[r²SCAN+rVV10] tetragonal FeMoO₄Cl [P4/nmm, #129] (remark: not the ground state): total magnetic moment per atom = 0.71 Bohr magnetons per atom
[r2SCAN] rhombohedral MnNiSTe [R3m, #160], 2D form, 3 ML (remark: doubtful): density of electronic states g(E) within roughly 0.2 eV on either side of the Fermi level = 0.435 states/eV per atom, spin polarisation in the vicinity of the Fermi level = 37.90 %, largest atomic spin magnetic moment = 4.102 μ_B
[PBEsol+DMFT] CoSe2, (001) film, about 10 Å thick: largest screened d-shell local moment in the paramagnetic phase = 0.288 μ_B, largest instantaneous d-shell magnetic moment = 1.474 μ_B, m*/m_band = 1.308
[MACE-MPA-0 (machine-learned potential)] monoclinic WIrRh [P2₁/m, #11]: formation energy = -0.27 eV atom⁻¹
[r2SCAN] tetragonal TaNi₂Al₃ [P4/mmm, #123], neutral Al interstitial (Alᵢ), 24-atom supercell, referenced to the pure elements (remark: doubtful: a label or description may not fit the structure that was computed): formation enthalpy = 5.56 eV
[r²SCAN+D3(BJ)] TiSi3O8 [P3], neutral O vacancy (site 4 of 4), 36-atom cell, from the pure elements (remark: doubtful: the cell isn't fully relaxed): formation enthalpy = 5.66 eV
[EV93] monoclinic Ti₂Pt₃Se₁₀ [C2/m, #12], 2D form, 1-layer: ionization potential (IP) = 4.79 eV
[PBEsol] monoclinic Li₁₀CuAgO₈ [C2/m, #12]: G_VRH = 43.21 GPa, Young's modulus (Voigt–Reuss–Hill average) = 110.3 GPa, Γ-point frequency of the computational cell's topmost phonon branch = 654.6 1/cm, 50th-percentile optical transition energy = 4.000 eV, energy relative to the composition-weighted average of Li₅CuO₄ and Li₅AgO₄ in their C2/m forms = 2.905 meV atom⁻¹, ν_VRH = 0.277
[r²SCAN+rVV10] cubic Mn₂IrAl [F4̄3m, #216], (1 1 0)-oriented surface, film thickness 8.3 Å: density of electronic states g(E) within roughly 0.2 eV on either side of the Fermi level = 0.403 states/eV per atom, spin polarisation in the vicinity of the Fermi level = 5.44 %, largest atomic spin magnetic moment = 4.187 μ_B
[MACE-MPA-0 (machine-learned potential)] tetragonal MgZr₂Sn [I4/mmm, #139]: formation energy = -0.32 eV atom⁻¹
[r2SCAN] trigonal Mg₂HgZnTe₄ [P3m1, #156], (112̄0)-oriented surface, film thickness 9.0 Å: ⟨d_NN⟩ = 2.704 Å, film thickness measured between the outermost atomic centers = 7.485 Å, minimum distance between any two atoms = 2.572 Å
[PET-OMat-S (machine-learned potential)] tetragonal MgY₂Cu₂ [P4/mbm, #127], neutral Mg antisite on the Y site (Mg(Y)), 30-atom supercell, referenced to the pure elements: formation enthalpy = 0.51 eV
[r²SCAN+D3(BJ)] monoclinic ZrTaSn₂Se₈ [P2/m, #10], 2D form, 1-layer: cleaving energy = 0.32 J m-2
[r2SCAN] tetragonal TaNi₆Zn [P4/mmm, #123]: density of electronic states g(E) within roughly 0.4 eV on either side of the Fermi level = 0.746 states/eV per atom
[HSE06] monoclinic TiNbSi₄ [C2/m, #12], (1 1 0)-oriented surface, film thickness 10.2 Å (remark: doubtful: it includes the strain energy of another functional's geometry): surface energy per unit area = 1.85 J m-2
[rVV10] RbNaMgO₂, thin (001)-oriented layer, film thickness ~9 Å, plane indexed on the ordered lattice, Tl replacing the outermost Rb atoms: ionization potential (IP) = 4.15 eV